- O interstitial in amorphous InGaZnO$_{4}$, at a site where it rests at charge 0 as a peroxide ion, with O bonded to Ga at 1.88 Å, Zn at 2.07 Å, and O bonded to Zn at 2.00 Å, Zn at 2.22 Å, Fermi level at the conduction band minimum, against ½O2: HISS (remark: a learned potential made the glass; not checked against measurements, and a related check on crystals missed; one site in one model; includes a lasting rearrangement of the glass) energy of formation for charge state -2 -1.89 eV
- clean Mo(110) surface, surface Mo atom (bonded to 10 Mo, and to F and C of the adsorbate; level with the adsorbate-free surface's top heavy atom) beside intact adsorbed hexafluorobutadiene, coverage 0.89 per nm²: RPBE ΔSCF on r²SCAN+rVV10 geometries (remark: its lab check passed, but had no case like this; at best metastable, as a reacted form is lower) binding energy E$_{b}$ of the molybdenum 3d5/2 level with respect to the Fermi energy after calibration to one experimental line 227.81 eV, binding energy offset of the molybdenum 3d5/2 photoemission peak from the substrate's own peak -0.09 eV
- α-cristobalite SiO$_{2}$(101) with 4.9 Q³ silanols/nm², O atom (in C4H10AlO; bonded to C and Al; accepting an H bond from O) of the adsorbed product of the step O-H* + AlMe2(OiPr) → O-AlMe(OiPr)* + CH4, coverage 0.61 per nm²: PBEsol ΔSCF on r²SCAN+rVV10 geometries (remark: not checked against measurements; the product may have lower forms) ΔE$_{B}$(O 1s) relative to gas-phase Al(CH3)2(OiPr) (O bonded to C and Al) -0.07 eV
- clean Ru(0001) surface, reaction [C6H15O3Si]* + RuCp2 → C5H5* + [C6H15O3Si]Ru(C5H5)* (RuCp2 = bis(cyclopentadienyl)ruthenium) at a full inhibitor layer of trimethoxy(propyl)silane (bound by Si(nPr)(OMe)3 → SiC6H15O3* + ½ H2; 1.9 per nm²), 1.57 nm² cell, gas at 10 Pa: transition-state theory on r²SCAN+rVV10 (remark: not checked against measurements; a structure isn't fully relaxed; from a constrained structure, not a true saddle; with estimated vibrations) log10 of the prefactor of the reaction from the adsorbed state in s⁻¹ at 250 °C 12.1, log10(k/s⁻¹) from the adsorbed state at 250 °C -30.8
- β-Si3N4(0001) with 6.0 NH2 and 6.0 NH per nm², band of the Mo-C stretch of C bonded to Mo and O (the lower in wavenumber of 2 such; one mode per cell) at the reacting site after the step Mo(CO)6 → Mo(CO)5* + CO, 1.5 nm² cell: DFT (PBEsol) (remark: not checked against measurements; the product may have lower forms) IR intensity per cell from the dynamic dipole normal to the surface 1.1 km/mol
- iridium [Fm-3m], under a constant hydrostatic pressure of 4 GPa, in tension along [100], other stresses relaxed, stress and strain counted from the hydrostatic state: DFT (r2SCAN) (remark: past the first instability in r2SCAN) enthalpy per atom at 12.5% tensile strain relative to zero strain 282.8 meV/atom, enthalpy per atom at 15% tensile strain relative to zero strain 382.7 meV/atom, enthalpy per atom at 17.5% tensile strain relative to zero strain 487.7 meV/atom, enthalpy per atom at 20% tensile strain relative to zero strain 595.3 meV/atom, enthalpy per atom at 22.5% tensile strain relative to zero strain 703.4 meV/atom, enthalpy per atom at 25% tensile strain relative to zero strain 811.0 meV/atom
- Al$_{2}$O$_{3}$ (amorphous), reaction Al-O + H2S → Al-SH + H-O of one molecule with one Al-O bond, at one 1.82 Å bond picked as typical, with the attacked Al bonded to 5 O, and the leaving O to 3 Al at angles of 118° and 132° to the bond, before the molecule comes: r²SCAN+rVV10 (remark: a learned potential made the glass) QTAIM charge of the attacked Al center 2.51 e, atoms-in-molecules (AIM) net charge of the leaving oxygen -1.66 e
- one Mg atom on suspended single-layer 1H-WSe$_{2}$ with a vacancy cluster of one W plus three nearest-neighbour Se atoms, cut from the top face, at the transition state for passing through: r²SCAN+rVV10 energy penalty for distorting the sheet 1.18 eV
- reaction Ta(CH$_{3}$)F$_{4}$* + H* → TaF$_{4}$* + CH$_{4}$* on Al-terminated Al$_{3}$Ta(110): harmonic transition-state theory on rev-vdW-DF2 (remark: this method missed its lab check on barriers; a lower minimum lies just before the saddle) common logarithm of the rate constant of the forward reaction in s⁻¹ per site, at 200 °C and unit coverages 7.2, common logarithm of the rate constant of the forward reaction in s⁻¹ per site, at 300 °C and unit coverages 8.2, common logarithm of the rate constant of the forward reaction in s⁻¹ per site, at 400 °C and unit coverages 8.9
- monoclinic HfO2 [P21/c], P on O's site, on the O site with 3 Hf neighbours at a mean 2.08 Å, net spin 0 μB at charge +1 and 1 μB at charge 0: DFT (r2SCAN) (remark: it has rearranged away from the named sites; a lower electronic state was found; one charge is never the lowest (negative U); such values missed their lab check) E$_{rel}$ (q = +1, from the q = 0 geometry) 1.93 eV, Huang-Rhys parameter for charge state +1, from the relaxed geometry of charge state 0 43, effective vibrational energy ħΩ of the charge +1 state along the +1/0 configuration coordinate 42 meV, E$_{rel}$ (q = 0, from the q = +1 geometry) 1.76 eV, Huang-Rhys parameter for charge state 0, from the relaxed geometry of charge state +1 66, effective vibrational energy ħΩ of the charge 0 state along the +1/0 configuration coordinate 23 meV
- C in place of one Si atom 5.1 Å below the Si-terminated C49-TiSi2(021) surface, axes a < c < b: RPBE on rescaled rev-vdW-DF2 geometries (remark: the same calculation in rev-vdW-DF2 missed its lab check on pure metals; the real surface would probably be partly covered by its own adatoms) substitution energy E$_{subst}$ with CH$_{4}$ gas minus 2 H$_{2}$ as the C source and solid Si as the Si sink 4.47 eV
- cubic Laves phase LaRh$_{2}$, r2SCAN structure: LAK ballistic conductance per unit area across the (001) plane 0.443 ×10¹⁵ S/m², ballistic conductance per unit area across the (110) plane 0.418 ×10¹⁵ S/m², ballistic conductance per unit area across the (111) plane 0.416 ×10¹⁵ S/m²